DFT-HSE06 gives an N dangling bond with three Ga back bonds close to the interface of Al2SiO5 on (0001) GaN (1.0 Å into the GaN from interface 2, the N face, (000-1), of GaN against Al2SiO5, total charge +1, reaction: N-H + H on an anion → bare N + H2) (remark: one path at one site in one model; not checked against measurements) an energy of the initial state relative to the neutral dangling bond alone, H2 in the gas and a hole at the valence edge of GaN of -4.84 eV. r²SCAN+rVV10 predicts that the reaction O-SiH3* + AcOH → O-SiH2(OAc)* + H2 (co-reactant's ligand exchange; following O-H* + SiH3(NiPr2) → O-SiH3* + HNiPr2; the grafted Si is bonded to one O of the surface) on α-cristobalite SiO2(101) with a single-silanol density of 4.9 nm⁻² (slab area 1.63 nm² per cell) (remark: not checked against measurements) has an adsorption energy before reaction (negative if bound) of -0.87 eV, a reaction energy (from the separated reactants to the separated products) of -1.17 eV, a reaction energy (from the separated reactants to the separated products, at the best site found) of -1.41 eV, a reaction energy (from the separated reactants to the adsorbed products, before desorption) of -1.20 eV and a desorption energy of the gaseous product of 0.03 eV. rev-vdW-DF2 predicts that Al-terminated NiAl(100) with subsurface interstitial O (weakest-bound O at 4.5 atoms/nm² (3/cell), most stable subsurface site at depth ≤ 2.15 Å, others still adsorbed) (remark: this method missed its lab check on pure metals; the layer reconstructs the surface, and other reconstructions may be lower; a host atom moved far off its site) has an energy relative to O on the surface of 1.93 eV. HSE06 ΔSCF on r²SCAN geometries gives a Ga atom (neighbours O at 1.81, 1.86, 1.94 and 2.18 Å; H at 1.68 Å; nearest metal Ga at 2.95 Å; 1.68 Å from the defect) at an O vacancy holding two H (charge +2; as one H on metal and a hydroxyl; the missing O was bonded to 3 Ga; nearest metals Ga at 1.9 Å, Ga at 2.0 Å, Ga at 2.1 Å, Zn at 3.0 Å and Ga at 3.1 Å) in amorphous Ga-Zn oxide (Ga:Zn = 5:1) (remark: not checked against measurements; a learned potential made the glass; without the cell's charged background, about 0.2 eV higher per unit of positive charge) a core-level Ga 2p binding-energy shift (relative to its element's mean in the defect-free film) of 0.33 eV. DFT-r2SCAN predicts that a Ga atom (bonded to 4 O; 3.86 Å from the defect) at an O vacancy holding two H (charge 0; as two H on metals; the missing O was bonded to 2 Ga and 1 Zn; nearest metals Ga at 1.8 Å, Zn at 2.0 Å, Zn at 3.0 Å, Zn at 3.1 Å and Ga at 3.2 Å) in amorphous Ga-Zn oxide (Ga:Zn = 1:1) (remark: not checked against measurements; a learned potential made the glass; includes a lasting rearrangement of the glass; with the core hole its sign may differ) has an initial-state Ga 1s binding-energy shift (relative to its element's mean in the defect-free film) of -0.02 eV and an initial-state Ga 1s binding-energy shift (relative to the same atom without the defect) of -0.06 eV. optB86b-vdW on r²SCAN geometries gives Re replacing Al (Re_Al) in AuAl2 (purple plague) (No. 225) (element-rich limits at μi = μi(pure element) or where a vacancy formation energy reaches zero, other compounds neglected) (remark: not checked against measurements; a moment differs between the k-meshes) a solution energy (Au-rich, Re from bulk Re) of 2.74 eV and a solution energy (Al-rich, Re from bulk Re) of 3.40 eV. LAK on r²SCAN geometries predicts that an O atom (bonded to 1 In and 2 Zn; to 1 In and 3 Zn without the defect; 3.06 Å from the defect) at an O vacancy holding one H (charge -1; as H on metal; the missing O was bonded to 4 Zn; nearest metals Zn at 1.7 Å, Zn at 1.7 Å, Zn at 1.9 Å, Zn at 2.3 Å and Zn at 3.2 Å) in amorphous In-Zn oxide (In:Zn = 1:2) (remark: such values missed their lab check; a learned potential made the glass; it may ionize in a larger cell; metals trap two of the electrons, and in HSE06 such forms are almost never as stable as charge +1) has a quadrupole coupling C_Q of ¹⁷O of 3.68 MHz. DD-PBE0 on HSE06 geometries predicts that Mn on Ga's site next to interstitial Li in wurtzite GaN (P63mc) (charge 0, spin 5/2, about Cs symmetry, nucleus: Mn with 4 N at 1.99 to 2.15 Å and 1 Li at 2.31 Å, part of the defect and with the most spin) (remark: transition-metal guests' couplings missed their lab check; the orbital term is left out, and may be large) has an isotropic ⁵⁵Mn hyperfine coupling a of -84.8 MHz and an axial ⁵⁵Mn hyperfine coupling b (A∥ = a + 2b) of -0.47 MHz.